PtSeO3 in C2/m
functional: r2SCAN+rVV10
bulk modulus: 50 GPa

CaPdZnSi2 in I-4m2
functional: r2SCAN meta-GGA
bulk modulus: 101 GPa

W9FeAl in Cmmm
functional: r2SCAN meta-GGA
bulk modulus: 269 GPa

Li2Ni2Mo3O12 in Pnma
functional: r2SCAN+U
bulk modulus: 69 GPa